Calculated properties

TbCuO₃ (No. 62), double counting: following, kelvin: 600 by r2SCAN+DMFT at 600 K, paramagnetic (remark: 4f levels left out; 4f moments left out) → DMFT gap in the paramagnetic phase 0.0 eV, DMFT mass enhancement 1.28, DMFT electronic specific heat coefficient per formula unit 2.9 mJ/(mol K²), largest screened local moment along one axis from paramagnetic DMFT 0.11 Bohr magnetons, largest unscreened (instantaneous) local moment along one axis within DMFT 0.92 Bohr magnetons
cubic perovskite BaNbO₃, double counting: following, kelvin: 600 by r2SCAN+DMFT at 600 K, paramagnetic → DMFT gap in the paramagnetic phase 0.0 eV, DMFT mass enhancement 1.26
Sr₃LaFe₂Mo₂O₁₂ (No. 81), double counting: following, kelvin: 600 by PBEsol+DMFT at 600 K, paramagnetic → DMFT gap in the paramagnetic phase 0.0 eV, largest screened local moment along one axis from paramagnetic DMFT 4.71 Bohr magnetons, largest unscreened (instantaneous) local moment along one axis within DMFT 4.74 Bohr magnetons
Mg4NiO5 (C2/m), double counting: following, kelvin: 600 by r2SCAN+DMFT at 600 K, paramagnetic → DMFT gap in the paramagnetic phase 6.0 eV, largest screened local moment along one axis from paramagnetic DMFT 1.89 Bohr magnetons, largest unscreened (instantaneous) local moment along one axis within DMFT 1.91 Bohr magnetons
GeWO₄ (No. 65), double counting: following, kelvin: 600 by r2SCAN+DMFT at 600 K, paramagnetic → DMFT gap in the paramagnetic phase 0.0 eV
Ba₂Nb₃O₉ (No. 164), double counting: following, kelvin: 600 by r2SCAN+DMFT at 600 K, paramagnetic → DMFT gap in the paramagnetic phase 0.0 eV, DMFT mass enhancement 1.11, DMFT electronic specific heat coefficient per formula unit 8.7 mJ/(mol K²)
CaTi₂NbIn₂ (No. 123), double counting: fixed, kelvin: 600 by r2SCAN+DMFT at 600 K with a fixed double counting, paramagnetic → DMFT gap in the paramagnetic phase 0.0 eV, DMFT mass enhancement 1.13
MgRuB₄ (No. 55), double counting: fixed, kelvin: 600 by r2SCAN+DMFT at 600 K with a fixed double counting, paramagnetic → DMFT gap in the paramagnetic phase 0.0 eV, DMFT mass enhancement 1.10, DMFT electronic specific heat coefficient per formula unit 4.4 mJ/(mol K²)